When monoclinic CrCu16Bi7O32 in C2 is calculated with r2SCAN+U, the site magnetic moment (max.) is 2.39 μB, the saturation magnetisation μ_0M_s is 0.00 T and the lowest energy among non-FM spin configurations, referenced to FM is -12 meV per magnetic atom.
When triclinic Ag16Cu8NiO32P7 in P1 is calculated with r2SCAN, the site magnetic moment (max.) is 0.59 μB and the saturation magnetisation μ_0M_s is 0.01 T.
When FeIn8(PF6)7F6 in P1 is calculated with r2SCAN (remark: the magnetic order is undecided), the site magnetic moment (max.) is 3.89 μB, the saturation magnetisation μ_0M_s is 0.06 T and the lowest energy among non-FM spin configurations, referenced to FM is 0.0 meV per magnetic atom.
We ran r2SCAN on orthorhombic CuIrCe in Imma and found that its site magnetic moment (max.) is 0.75 μB, its saturation magnetisation μ_0M_s is 0.18 T, its magnitude of the spin polarisation P at the Fermi energy is 53 % and its lowest energy among non-FM spin configurations, referenced to FM is 9 meV per magnetic atom.
We ran r2SCAN+U on orthorhombic Mo8VGa7O32 in Fmm2 (remark: the magnetic order is undecided) and found that its site magnetic moment (max.) is 1.42 μB, its saturation magnetisation μ_0M_s is 0.09 T and its lowest energy among non-FM spin configurations, referenced to FM is -8 meV per magnetic atom.
When orthorhombic Co4Zr3Ge4 in Immm is calculated with r2SCAN (remark: the magnetic order is undecided), the site magnetic moment (max.) is 1.07 μB, the saturation magnetisation μ_0M_s is 0.00 T, the magnitude of the spin polarisation P at the Fermi energy is 0.00 % and the lowest energy among non-FM spin configurations, referenced to FM is -2 meV per magnetic atom.
When monoclinic ZnCu4Ni3 in C2/m is calculated with r2SCAN+rVV10 (remark: the magnetic order is undecided), the site magnetic moment (max.) is 0.22 μB, the saturation magnetisation μ_0M_s is 0.07 T, the magnitude of the spin polarisation P at the Fermi energy is 19 % and the lowest energy among non-FM spin configurations, referenced to FM is -1 meV per magnetic atom.
We ran r2SCAN on tetragonal Ta3K4O10 in I4/mmm (remark: the magnetic order is undecided) and found that its site magnetic moment (max.) is 0.19 μB, its saturation magnetisation μ_0M_s is 0.05 T, its magnitude of the spin polarisation P at the Fermi energy is 85 % and its lowest energy among non-FM spin configurations, referenced to FM is 0.0 meV per magnetic atom.